Simulation summary

Crystal; Space group; Case; Theory; Frequency ω at which the normalized cumulative κL of 100 nm grains reaches 50% [cm^-1]; Frequency ω at which the normalized cumulative κL of 100 nm grains reaches 90% [cm^-1]
GaBaPO; #156; 600 K; r2SCAN; 63; 166